Calculated properties

DFT-HSE06 predicts that Na$_{3}$AuO$_{2}$ (P4$_{2}$/mnm) has a theoretical band-gap energy of 3.07 eV.

r2SCAN+rVV10 gives the $\mathrm{Ca_{Na}}$ defect (site 1 of 2) in Na$_{2}$SrSnCl$_{6}$ (R3) (1 of 8 replaced) a theoretical maximum gap around the Fermi energy of 3.328 eV and a theoretical HOMO-LUMO gap of 0.000 eV.

MACE-MPA-0 (machine-learned potential) gives Ti6AlSnC2 (Fm-3m) a compression modulus of 147 GPa.

DFT-r2SCAN predicts that Ba4Li3AgHf2S10 (P1) (remark: doubtful: it includes the strain energy of another functional's geometry) has an E$_{form}$ of -1.91 eV atom⁻¹.

DFT-r2SCAN gives the neutral $\mathrm{v_{Ga}}$ defect (site 2 of 6) in InGa$_{6}$AlN$_{8}$ (P3m1) (48-atom host supercell) an average nearest-neighbor outward relaxation at the defect site of 0.251 angstrom and a max. displacement of host atoms of 0.263 angstrom.

DFT-PBEsol predicts that a (110) film of CaCuBi (about 9 Å thick) has a workfunction of 3.23 eV.

DFT-HSE06 gives Zr$_{3}$TiFe$_{2}$As$_{3}$ (Amm2) a total magnetic moment per atom of 0.61 μB per atom.

DFT (LDA) gives the neutral $\mathrm{v_{Hf}}$ defect (next to 2 S and 4 Se) in a sheet of HfSSe (36-atom host supercell) an electron affinity of 5.31 eV.

DFT-r2SCAN predicts that Ni3S2 (R32) has an a-axis lattice constant of 5.674 angstrom, a lattice constant c of 7.057 angstrom, a density of 6.081 g/cm3, an average distance from each atom to its closest neighbor of 2.235 angstrom and a min. internuclear distance of 2.235 angstrom. Experimentally, it has a = 5.73, c = 7.125 Å (heazlewoodite) and a density of 5.867 g/cm³ (rhombohedral, 300 K).

HISS predicts that the (010) ordered CdSe$_{0.5}$Te$_{0.5}$ surface (Cm) (film thickness 8.9 Å) has a theoretical minimum direct band gap of 2.553 eV.

BEEF-vdW predicts that Sr$_{2}$IrAuIn$_{4}$ (Amm2) (remark: doubtful: it includes the strain energy of another functional's geometry) has an E$_{form}$ of -0.43 eV atom⁻¹.

DFT-HSE06 gives Cd3Zn3TeS3Se2 (Cm) a theoretical maximum gap around the Fermi energy of 1.719 eV and a theoretical HOMO-LUMO gap of 1.719 eV.

r2SCAN+rVV10+SOC predicts that the $\mathrm{Ge_{S}}$ defect (site 1 of 2) in tantalum disulfide (TaS$_{2}$) (R$\bar{3}$m) (Ge doping level: 6.25%) has a density of states within about 0.4 eV of the Fermi energy of 0.440 states/eV per atom.

DFT-HSE06 gives Zr2Te3Se (Cm) a density of states within about 0.4 eV of the Fermi energy of 0.209 states/eV per atom and a mixing enthalpy with respect to C2/m ZrTe$_{2}$ and C2/m ZrSe$_{2}$ of -8.723 meV/atom.

DFT-r2SCAN predicts that a neutral Sr interstitial in NaSrVF6 (P312) (27-atom cell) has a cell spin magnetic moment of 8 Bohr magnetons and a max. atomic spin moment m$_{s}$ of 2.195 Bohr magnetons.

DFT-PBEsol gives Cu$_{3}$AsTe$_{4}$ (Pmn2$_{1}$) a density of states within about 0.4 eV of the Fermi energy of 0.440 states/eV per atom.

DFT (LDA) predicts that the $\mathrm{Ge_{Si}}$ defect in CaNi$_{3}$Si$_{2}$ (P6/mmm) (1 of 12 replaced) (remark: doubtful: it includes the strain energy of another functional's geometry) has an energy of substitution of 0.56 eV.

DFT-r2SCAN gives CoCu$_{3}$Al (I4mm) an E$_{form}$ of 0.00 eV atom⁻¹.

MACE-MPA-0 (machine-learned potential) gives ZrTiGeSi$_{3}$ (C2) (remark: without LO-TO splitting) a maximum zone-center phonon frequency (no LO-TO splitting) of 327 1/cm.

DFT-HSE06 gives Ti4VAl2C3 (R-3m) a density of states within about 0.4 eV of the Fermi energy of 0.248 states/eV per atom.

HSE03 gives a (0001) film of MnIr2Al4 (about 13 Å thick (on the ordered crystal's own axes)) a density of states within about 0.2 eV of the Fermi energy of 0.331 states/eV per atom, an electron spin polarization in an energy window around E$_{F}$ of -44.11 % and a max. atomic spin moment m$_{s}$ of 3.861 Bohr magnetons.

DFT-PBEsol predicts that Mg2AlGa3O8 (R-3m) has a cell volume per atom of 10.2 Å³/atom.

DFT-HSE06 predicts that CrIrNi (P2$_{1}$/m) (remark: doubtful: it includes the strain energy of another functional's geometry) has an E$_{form}$ of 0.33 eV atom⁻¹.

DFT-r2SCAN predicts that the $\mathrm{Ge_{In}}$ defect (site 4 of 4) in ScIn$_{4}$AlN$_{6}$ (P3m1) (1 of 16 replaced) has an a-axis lattice constant of 3.453 angstrom, a lattice constant c of 16.68 angstrom, a ⟨d⟩ from the doped site to its 4 NNs of 1.901 angstrom and a volume change per atom of -1.157 %.

DFT-PBEsol gives the (100) K$_{2}$SnBr$_{4}$ surface (C2/m) (film thickness 18.6 Å) a surface formation energy of 0.14 J/m^2.

HISS gives a free-standing 2D crystal of TiSnS$_{3}$Se (Pm) (2-layer slab) (remark: doubtful: the step to a band edge, which was taken from another method's bands, may not hold here) a theoretical band-gap energy of 1.37 eV.

DFT-HSE06 predicts that the (010) SrRh$_{2}$Ga$_{2}$ surface (Fddd) (film thickness 7.8 Å) (remark: doubtful: it includes the strain energy of another functional's geometry) has a surface formation energy of 1.42 J/m^2.

DFT-HSE06 gives Be$_{3}$ZnS$_{3}$Se (R3m) a theoretical maximum gap around the Fermi energy of 2.509 eV and a theoretical HOMO-LUMO gap of 2.509 eV.

DFT (LDA) predicts that CaHgBr$_{2}$ (R$\bar{3}$m) (remark: doubtful: it relaxed to a cell whose proportions differ from the given one's by over 8%) has an elastic constant C$_{44}$ of -1.28 GPa.

DFT-HSE06 gives the $\mathrm{Co_{Ti}}$ defect in L12 titanium trialuminide (Pm$\bar{3}$m) (1 of 8 replaced) a density of states within about 0.4 eV of the Fermi energy of 0.353 states/eV per atom.

DFT-r2SCAN predicts that the neutral $\mathrm{Pd_{i}}$ defect in BaPdBiSb (P2$_{1}$/m) (32-atom host supercell) has a density of states within about 0.4 eV of the Fermi energy of 0.370 states/eV per atom.

MS2 predicts that the (111) surface of Te (Pm-3m) (9.1 Å film) has a workfunction of 4.59 eV. Experimentally, Te (amorphous) has a work function of 4.95 eV.